DFT results

Within DFT-HSE06, the (100) face of YCuOSe (P4/nmm, tetragonal) (3.8 Å film) is found to have an average distance from each atom to its closest neighbor of 2.254 Å, a distance between the top and bottom atomic planes of the slab of 2.841 Å and a minimum interatomic distance of 2.116 Å.
Within DFT-PBEsol, the (010) face of titanium mercury bromide Ti2HgBr4 (C2/m, monoclinic) (6.9 Å film) is found to have an average distance from each atom to its closest neighbor of 2.636 Å, a distance between the top and bottom atomic planes of the slab of 6.122 Å and a minimum interatomic distance of 2.447 Å.
Within DFT-HSE06, the (100) surface of K2MgGeS4 (I-42m) (11.4 Å film) is found to have an average distance from each atom to its closest neighbor of 2.505 Å, a distance between the top and bottom atomic planes of the slab of 10.22 Å and a minimum interatomic distance of 2.221 Å.
Within DFT-r2SCAN, the (100) face of hafnium silver germanide HfAgGe2 (P4/nmm, tetragonal) (9.6 Å film) is found to have an average distance from each atom to its closest neighbor of 2.697 Å, a distance between the top and bottom atomic planes of the slab of 8.113 Å and a minimum interatomic distance of 2.625 Å.